Simulation summary

Ba3Zn4Ge2 in #12, (010) surface plane, 4.4 Å thick film; DFT (PBEsol); electronic DOS in a window of about ±0.2 eV centered on the Fermi energy 0.442 states/eV per atom
CaMnAsH in #129; DFT (PBEsol); electronic DOS in a window of about ±0.2 eV centered on the Fermi energy 0.369 states/eV per atom; DOS spin polarization near E_F -28.43 %; shear modulus (VRH average) 50.32 GPa; E_VRH 122.8 GPa; elastic modulus C11 147.6 GPa; elastic modulus C12 63.41 GPa
ordered Sr0.5Ca0.5AuGa in #164; r²SCAN+SOC; electronic DOS in a window of about ±0.2 eV centered on the Fermi energy 0.494 states/eV per atom
Ag2CuSnTe4 in #121, (100) surface plane, 12.2 Å thick film; DFT (LDA); electronic DOS in a window of about ±0.2 eV centered on the Fermi energy 0.421 states/eV per atom
MgAg3Zn3, (0001) slab, around 9 Å in thickness, indices relative to the ordered structure's axes, outermost Ag exchanged for Hg; DFT (PBEsol); electronic DOS in a window of about ±0.2 eV centered on the Fermi energy 0.329 states/eV per atom
AuZn4Ga in #123, (110) surface plane, 7.3 Å thick film; HISS (remark: doubtful); electronic DOS in a window of about ±0.2 eV centered on the Fermi energy 0.199 states/eV per atom
InAu2SnBi in #12, (001) surface plane, 8.1 Å thick film; r²SCAN+rVV10; electronic DOS in a window of about ±0.2 eV centered on the Fermi energy 0.350 states/eV per atom
ordered Hf0.5Zr2.5Ru2 in #123, (110) surface plane, 9.1 Å thick film; optB88-vdW; electronic DOS in a window of about ±0.2 eV centered on the Fermi energy 0.801 states/eV per atom
CaNi4Si6 in #121, (001) surface plane, 12.6 Å thick film; MS-PBEl; electronic DOS in a window of about ±0.2 eV centered on the Fermi energy 0.324 states/eV per atom
MnCo3 in #187; DFT (PBEsol) (remark: doubtful); electronic DOS in a window of about ±0.2 eV centered on the Fermi energy 1.378 states/eV per atom; ⟨v_F⟩ 2.680 10⁵ m/s; DOS spin polarization near E_F 7.26 %; shear modulus (VRH average) 137.4 GPa; E_VRH 346.4 GPa; elastic modulus C11 434.1 GPa
La2ScZn in #99, (110) surface plane, 7.5 Å thick film; DFT (PBEsol); electronic DOS in a window of about ±0.2 eV centered on the Fermi energy 1.147 states/eV per atom
MgYAuCu, (110) film, about 7 Å thick; SCAN+rVV10 (remark: doubtful); electronic DOS in a window of about ±0.2 eV centered on the Fermi energy 0.461 states/eV per atom